Computed values

[r2SCAN+U] V2O3F2 [P-1]: occupation n_3d per V atom = 2.9, centre of gravity of the occupied V 3d states with respect to the top of the valence band = -3.70 eV, occupation n_2p per O atom = 4.8, centre of gravity of the occupied O 2p states with respect to the top of the valence band = -4.01 eV, occupation n_2p per F atom = 5.6, centre of gravity of the occupied F 2p states with respect to the top of the valence band = -4.95 eV
[r2SCAN+rVV10] C8H7CoN3OS2 [P-1]: occupation n_2p per N atom = 3.3, centre of gravity of the occupied N 2p states with respect to the top of the valence band = -5.04 eV, occupation n_1s per H atom = 0.6, centre of gravity of the occupied H 1s states with respect to the top of the valence band = -6.36 eV, occupation n_3p per S atom = 4.3, centre of gravity of the occupied S 3p states with respect to the top of the valence band = -2.82 eV
[r2SCAN meta-GGA] Ti4CuGaN2 [P-6m2]: occupation n_4p per Ga atom = 2.3, centroid of the occupied Ga 4p PDOS (EF = 0) = -2.94 eV, occupation n_2p per N atom = 4.1, centroid of the occupied N 2p PDOS (EF = 0) = -5.55 eV
[r2SCAN meta-GGA] FeTa2Se4 [C2/m]: occupation n_3d per Fe atom = 6.5, centroid of the occupied Fe 3d PDOS (EF = 0) = -3.15 eV, occupation n_5d per Ta atom = 4.0, centroid of the occupied Ta 5d PDOS (EF = 0) = -3.04 eV, occupation n_4p per Se atom = 4.5, centroid of the occupied Se 4p PDOS (EF = 0) = -4.12 eV
[r2SCAN meta-GGA] Sc12Ni6In [Im-3]: occupation n_5p per In atom = 3.1, centroid of the occupied In 5p PDOS (EF = 0) = -1.77 eV
[r2SCAN+U+rVV10] BeCrSnF6 [P1]: occupation n_3d per Cr atom = 4.3, centre of gravity of the occupied Cr 3d states with respect to the top of the valence band = -1.41 eV, occupation n_5s per Sn atom = 1.7, centre of gravity of the occupied Sn 5s states with respect to the top of the valence band = -4.58 eV, occupation n_5p per Sn atom = 0.8, centre of gravity of the occupied Sn 5p states with respect to the top of the valence band = -5.43 eV
[r2SCAN meta-GGA] La2Rh4Sn3Bi [P-4m2]: occupation n_6p per Bi atom = 3.1, centroid of the occupied Bi 6p PDOS (EF = 0) = -3.68 eV
[r2SCAN+rVV10] ordered BaCd0.5Zn0.5OTe [P3m1]: occupation n_5p per Ba atom = 5.9, centre of gravity of the occupied Ba 5p states with respect to the top of the valence band = -11.78 eV, occupation n_4d per Cd atom = 9.9, centre of gravity of the occupied Cd 4d states with respect to the top of the valence band = -8.04 eV, occupation n_3d per Zn atom = 9.9, centre of gravity of the occupied Zn 3d states with respect to the top of the valence band = -6.28 eV
[r2SCAN meta-GGA] AgCd3Hf3F20 [P63/m]: occupation n_4d per Ag atom = 9.3, centre of gravity of the occupied Ag 4d states with respect to the top of the valence band = -1.67 eV, occupation n_4d per Cd atom = 10, centre of gravity of the occupied Cd 4d states with respect to the top of the valence band = -5.21 eV, occupation n_5d per Hf atom = 1.4, centre of gravity of the occupied Hf 5d states with respect to the top of the valence band = -3.88 eV
[r2SCAN meta-GGA] YCd3P3 [P63/mmc]: occupation n_4d per Y atom = 1.9, occupation n_4d per Cd atom = 10, centre of gravity of the occupied Cd 4d states with respect to the top of the valence band = -9.08 eV, occupation n_3p per P atom = 4.5, centre of gravity of the occupied P 3p states with respect to the top of the valence band = -2.81 eV
[r2SCAN meta-GGA] Ca3Au2Zn2P4 [P-3m1]: occupation n_5d per Au atom = 9.5, centroid of the occupied Au 5d PDOS (EF = 0) = -6.08 eV, occupation n_3d per Zn atom = 10, centroid of the occupied Zn 3d PDOS (EF = 0) = -8.38 eV, occupation n_3p per P atom = 4.6, centroid of the occupied P 3p PDOS (EF = 0) = -3.94 eV
[r2SCAN meta-GGA] CrFeCoNi [Pm]: occupation n_3d per Ni atom = 8.8, centroid of the occupied Ni 3d PDOS (EF = 0) = -2.31 eV
[r2SCAN+rVV10] Ca3CeTh2P6 [C2/m]: occupation n_3p per P atom = 4.1, centre of gravity of the occupied P 3p states with respect to the top of the valence band = -1.32 eV
[r2SCAN+rVV10] AgUSe3 [R-3]: occupation n_4d per Ag atom = 9.8, centre of gravity of the occupied Ag 4d states with respect to the top of the valence band = -3.19 eV, occupation n_6d per U atom = 2.6, occupation n_5f per U atom = 2.8, centre of gravity of the occupied U 5f states with respect to the top of the valence band = -0.69 eV, occupation n_4p per Se atom = 4.4
[r2SCAN+rVV10] CuPdTe3 [P21/m]: occupation n_3d per Cu atom = 9.7, centroid of the occupied Cu 3d PDOS (EF = 0) = -2.91 eV, occupation n_4d per Pd atom = 9.1, centroid of the occupied Pd 4d PDOS (EF = 0) = -3.71 eV, occupation n_5s per Te atom = 1.9, centroid of the occupied Te 5s PDOS (EF = 0) = -11.66 eV
[r2SCAN meta-GGA] Ca3LaSn12 [P4/mmm]: occupation n_5d per La atom = 2.4, centroid of the occupied La 5d PDOS (EF = 0) = -2.93 eV, occupation n_4f per La atom = 0.2, centroid of the occupied La 4f PDOS (EF = 0) = -1.34 eV, occupation n_5s per Sn atom = 1.6, centroid of the occupied Sn 5s PDOS (EF = 0) = -6.98 eV